Calculated properties

| crystal | system | method | softest optical mode frequency at q = 0 (negative if unstable) [cm⁻¹] |
|---|---|---|---|
| chalcopyrite As2SnZn | (001)-plane biaxial strain: +0.5% | PET-MAD-S 1.6 (machine-learned potential) | 72.15 |